Simulation summary

formula, symmetry, method, result
ScSnS3, "C2/m, #12", r2SCAN, calculated VBM–CBM gap 0.56 eV
NbWSi4N8, "Pmma, #51", r2SCAN, cell volume per atom 10.6 Å³ per atom
Bi14O14(TeO3)4TeSe2, "Fmm2, #42", HSE06, calculated VBM–CBM gap 1.37 eV
Ti8C4N3, C2/m, isotropic Eliashberg theory in r²SCAN, isotropic Eliashberg Tc 0.1 K
Al2CS, "I-42d, #122", HISS, "calculated Eg (HISS) 2.98 eV; calculated smallest vertical gap relative to the band gap Eg, both from HISS 0.00 eV"
HfSnO3, "R3m, #160", TASK, TASK-calculated energy separation between the lowest direct gap and the fundamental gap 0.00 eV
LiAl(N3)N, Pmn21, HSE06, calculated Eg (direct) 4.21 eV
Li2Ag(30-31) surface, "P6/mmm, #191", PBEsol, work function Φ 2.94 eV
Cu2Ag6Zn3Si2, "I-43m, #217", "r²SCAN, Reuss's bound at 300 K", bulk modulus in the Reuss approximation at T = 300 K from the r2SCAN meta-GGA 98.8 GPa
Ba6ThO8, "Fm-3m, #225", a fit to the RPA's screening (on r²SCAN's bands), range-separation parameter 1.31 Å⁻¹
Zn2ZrTiN4, "Pmc21, #26", "r²SCAN, of the electrons alone, at long wavelengths", birefringence magnitude 0.123; n 2.634
Mg3N2, "C2/m, #12", r2SCAN, cell volume per atom 12.4 Å³ per atom